Calculated properties

[RPBE//rev-vdW-DF2] Al/Rh-terminated RhAl(110) with additional Al adatoms on top, 1.01 nm² surface supercell (remark: not checked against measurements; lies above a mixture of thinner and denser layers in rev-vdW-DF2): mean formation energy per adsorbate (5.9 per nm², against Al(s)) = -0.25 eV, mean formation energy per adsorbate (7.9 per nm², against Al(s)) = -0.29 eV, mean formation energy per adsorbate (9.9 per nm², against Al(s)) = -0.29 eV
[transition-state theory on HSE06-D3(BJ)//r2SCAN+rVV10] amorphous Ta₂O₅ surface bearing 4.7 OH groups per nm², HfCl4 adsorbed on a full inhibitor layer of acetic acid (bound by AcOH + OH* → C2H3O2* + H2O; 3.9 per nm²), less one molecule per cell,, 1.27 nm² supercell, gas pressure 10 Pa (remark: not checked against measurements; one patch of a glass that a learned potential made; the slab has a lower form; with estimated vibrations): log10 of the equilibrium fractional coverage by the intact molecule, ignoring reactions (250 °C) = 0.0
[LC-ωPBE-D3(BJ)/SMD//B3LYP-D4] the aqueous oxidation of the Si-Si bond of SiH2(OH)-SiH2SiH3 (a cluster model of silicon) by peracetic acid, 3 further explicit waters, etchant at 1 mol/L, multistep oxidation (remark: this method missed its lab check; the change with temperature is unreliable): log10 of the Eyring rate per bond in s⁻¹ (80 °C, 1 mol/L of etchant) = -4.1
[optB88-vdW//rev-vdW-DF2] the reaction cod* → cyclo[CH2CH2CHCHCH2CHCHCH]* + H* on Al-terminated θ-CuAl2(001), cod: 1,5-cyclooctadiene (remark: not checked against measurements): reaction energy (each species adsorbed separately) = 0.10 eV
[r2SCAN meta-GGA] chlorine substituting for oxygen in amorphous indium gallium zinc oxide (In:Ga:Zn = 2:1:1), charge -1, as a chloride ion, with two electrons trapped near it, with Cl bonded to Ga at 2.28 Å, Zn at 2.45 Å, In at 2.73 Å, Zn at 2.80 Å (remark: a learned potential made the glass; in a larger cell the conduction band may take its electrons): highest harmonic wavenumber of the defect's atoms, with the host held = 308 cm-1, Bader charge of that Cl = -0.64 e
[r2SCAN ΔSCF on r2SCAN+rVV10 geometries] clean Cu(111) surface, C atom (bonded to 3 H and N; one of 6 alike) of intact adsorbed HfCp(NMe2)3, areal coverage of 0.67 per square nanometer (remark: its lab check passed, but had no case like this): core-level C 1s binding energy (from the Fermi level, calibrated to one measured line) = 285.63 eV
[rev-vdW-DF2] MoO₂* → MoO* + O* on Mo(321) (remark: this method missed its lab check): activation barrier from the adsorbed reactant = 0.96 eV
[r2SCAN meta-GGA] nitrogen incorporated in place of oxygen in an amorphous In-Zn-O network (In-to-Zn ratio of 2 to 1), at an O site with original In–O bond lengths of 2.05, 2.11 and 2.13 Å, EF at the CBM, referenced to ½N₂ and ½O₂ (remark: a learned potential made the glass; not checked against measurements, and a related check on crystals missed; one site in one model): formation energy (charge +1) = 4.90 eV, formation energy (charge -1) = 4.37 eV
[DFT (PBEsol)] O-deficient monoclinic Hf₀.₅Zr₀.₅O₂ (P21/c) with 1.56% of O sites vacant and uncompensated, on a (111) polar-phase template at +2% epitaxial strain, in its own energetically favored orientation, one Hf₁₆Zr₁₆O₆₃ quasirandom configuration (remark: not checked against measurements): shortest edge of the pseudocubic cell = 4.940 Å, middle edge of the pseudocubic cell = 5.095 Å, longest edge of the pseudocubic cell = 5.319 Å
[HSE06 ΔSCF] SiO₂-on-silicon system with (111) substrate orientation, O atom (bonded to 2 Si at 1.60 to 1.65 Å with an angle of 151°; 3.9 Å from the defect's centre; 0.9 Å into the amorphous SiO2 from the interface) at a Si dangling bond (backed by three Si, a centre of the Pb family) (charge 0; spin moment 1 μB; 0.8 Å into the Si from the interface) in a stack (remark: atoms' shifts narrowly missed their lab check; one small model of the interface; the mean of any spin-split line): core-level O 1s binding-energy shift (relative to the mean line inside the amorphous SiO2 without the defect) = -0.91 eV
[DFT (PBEsol)] single ruthenium adatom on ruthenium (0001) with a quarter-monolayer nitrogen coverage (remark: the same calculation in r2SCAN+rVV10 missed its lab check on metal adatoms; functionals disagree on its spin; the added element's arrangement is assumed): adsorption energy from the free atom (negative if bound) = -5.739 eV
[HSE06 hybrid DFT] zinc-blende GaP in F-43m, Li on Ga's site, in its lowest form at each charge (remark: not checked against measurements): transition level above the valence band top at a hydrostatic volume change of -1.5% (-1/-2) = 0.419 eV, transition level above the valence band top at a hydrostatic volume change of +1.5% (-1/-2) = 0.442 eV, transition level above the valence band top at -2% biaxial strain in the (001) plane in the most favourable orientation (-1/-2) = 0.376 eV, transition level above the valence band top at +2% biaxial strain in the (001) plane in the most favourable orientation (-1/-2) = 0.330 eV, transition level above the valence band top at -1% strain under uniaxial stress along [110] in the most favourable orientation (-1/-2) = 0.393 eV, transition level above the valence band top at +1% strain under uniaxial stress along [110] in the most favourable orientation (-1/-2) = 0.419 eV
[r2SCAN-D4//ωB97X-D3(BJ)] gas-phase dissociative ionization e⁻ + ZnMe2(OMe2) → ZnMe2⁺ + Me2O + 2 e⁻ (remark: not checked against measurements): thermochemical threshold energy at 0 K = 9.00 eV
[HISS] m-HfO₂, Tc replacing Hf, spin-polarized, total moment 0 μB at charge state -3 and 1 μB at charge state -4, not the lowest-energy structure but a metastable one at charge state -3 (remark: one charge is never the lowest (negative U); a lower electronic state was found; the host also self-traps holes; such values missed their lab check): vertical emission energy if radiative (hole capture at charge -4) = 3.60 eV, vertical photoionization energy (hole release from charge -3) = 5.70 eV
[ωB97M-V//ωB97X-D3(BJ)] gas-phase ion-pair formation e⁻ + NEt2 → NEt⁺ (rearranged) + C2H5⁻ + e⁻, parent molecule: diethylaminyl radical (remark: not checked against measurements): thermochemical threshold energy at 0 K = 10.27 eV
[PBE0-D3(BJ)/SMD//B3LYP-D4] aqueous cleavage of the Si-O bond of Si(OH)3-OB(OH)3⁻ (a cluster model of borosilicate glass) by HF with H3O⁺, with 3 extra waters treated explicitly, 1 mol L⁻¹ preassembled etchant, via an associative path other than the lowest path identified (remark: this method missed its lab check): Gibbs energy barrier at 25 °C (largest rise from the reactants or any minimum reached first) = 61.6 kJ/mol